| crystal | space group | functional | remark | result |
|---|---|---|---|---|
| La2Ni2I | No. 187 | r²SCAN+rVV10 | - | interband ε2 (0.5 eV) 27; interband ε2 (0.75 eV) 12; interband ε2 (1 eV) 23; interband ε2 (1.25 eV) 31; interband ε2 (1.5 eV) 15; interband ε2 (2 eV) 11 |
| CaPuCl6 | No. 148 | r²SCAN+rVV10 | - | nearest neighbours (Pu–Cl) 2.60 Å; nearest neighbours (Ca–Cl) 2.73 Å |
| hexagonal yttrium trihydride | No. 185 | r²SCAN | - | hole mass (in the ab plane) 0.39 m_e; hole mass (along c) 0.32 m_e |
| LaPt2Au4 | No. 139 | r²SCAN | - | nearest neighbours (Pt–Pt) 2.74 Å; nearest neighbours (Au–Au) 2.76 Å; nearest neighbours (La–Au) 2.99 Å |
| UBr2Cl | Cmcm | r²SCAN+rVV10 | - | mean Bader basin volume (U) 21.3 Å³; mean Bader basin volume (Br) 32.3 Å³; mean Bader basin volume (Cl) 29.5 Å³ |
| Hf3Rh2Zn3 | P-62m | r²SCAN | - | states at Fermi level with spin-orbit coupling 0.53 per eV per atom; cohesive energy with spin-orbit coupling 4.66 eV/atom |
| PuGe3 | No. 221 | r²SCAN | - | reflectance (450 nm) 64 %; reflectance (550 nm) 69 %; reflectance (633 nm) 70 %; reflectance (650 nm) 69 % |
| Rb3La2PrTe6 | No. 12 | HSE | 4f levels left out | calculated band gap 2.13 eV |
| ZrRuC | No. 189 | r²SCAN | - | elastic constant (C11) 431 GPa; elastic constant (C12) 166 GPa; elastic constant (C13) 184 GPa; elastic constant (C33) 410 GPa; elastic constant (C44) 141 GPa |
| filled skutterudite EuFe4P12 | - | r²SCAN | - | mean Bader basin volume (Eu) 16.0 Å³; mean Bader basin volume (Fe) 10.0 Å³; mean Bader basin volume (P) 15.0 Å³ |
| La6Zn5Bi | No. 65 | r²SCAN | - | nearest neighbours (La–Zn) 3.14 Å; nearest neighbours (La–Bi) 3.33 Å |
| In4SnBi4 | I4/m | r²SCAN+rVV10 | - | density 9.09 g/cm³ |
| Zr6PdIn | Pm-3 | r²SCAN | - | energy of formation -0.28 eV per atom |
| RaWF6 | No. 12 | r²SCAN+U | - | sizes of spin moments (with spin-orbit coupling, W) 0.91 μB; net spin moment (with spin-orbit coupling) 1.96 μB per formula unit |
| SrCo3P2 | No. 12 | r²SCAN | - | shear modulus 63.4 GPa; Young's modulus 154 GPa; Poisson ratio 0.22; density 6.02 g/cm³; hydrostatic bulk modulus 87.0 GPa; universal anisotropy index 0.97 |
| C10H20F2N2O2Si2 | P21/c | r²SCAN+rVV10 shifted to the HSE06 gap | - | refractive index at long wavelengths 1.59; electronic permittivity 2.53; refractive index at 589 nm 1.61; birefringence at long wavelengths 0.094; birefringence at 589 nm 0.103; Abbe number 53 |
| Sr2MgNpO6 | No. 14 | r²SCAN+U | - | electrons per atom (filled shells, Np 6d) 1.7; band centre from the valence band top (filled shells, Np 6d) -2.93 eV; electrons per atom (filled shells, Np 5f) 3.6; band centre from the valence band top (filled shells, Np 5f) -1.16 eV; electrons per atom (filled shells, O 2p) 4.9; band centre from the valence band top (filled shells, O 2p) -1.76 eV |
| VRh2Zn | Fm-3m | r²SCAN+SOC | - | magnetic anisotropy constant -0.34 MJ/m³; magnetic anisotropy energy -0.22 meV per magnetic atom; spin magnetisation 0.20 T |
| La3HfAs4 | No. 65 | r²SCAN+rVV10 | - | electrons per atom (filled shells, La 5d) 2.0; electrons per atom (filled shells, La 4f) 0.2; band centre from the Fermi level (filled shells, La 4f) -1.98 eV; electrons per atom (filled shells, Hf 5d) 2.7; electrons per atom (filled shells, As 4s) 1.5; band centre from the Fermi level (filled shells, As 4s) -10.62 eV |
| CoPtO4 | Fdd2 | r²SCAN+U | - | site moments (Co) 0.09 μB; site moments (Pt) 0.27 μB |
| NiIr2Zn | No. 12 | r²SCAN | - | colour CIELAB (L*) 84; colour CIELAB (a*) 1; colour CIELAB (b*) 4; colour CIELAB (C*) 4 |
| niobium dioxide (NbO2) | No. 88 | r²SCAN | - | hole mass (in the ab plane) 20 m_e; hole mass (along c) 1.5 m_e |
| Sr4InSnN2 | Amm2 | r²SCAN+rVV10 | - | nearest neighbours (Sr–N) 2.53 Å; nearest neighbours (In–Sn) 3.08 Å |
| Y4NCl6 | No. 55 | r²SCAN+rVV10 | - | mean Bader charge (Y) 1.76 e; mean Bader charge (N) -2.21 e; mean Bader charge (Cl) -0.80 e |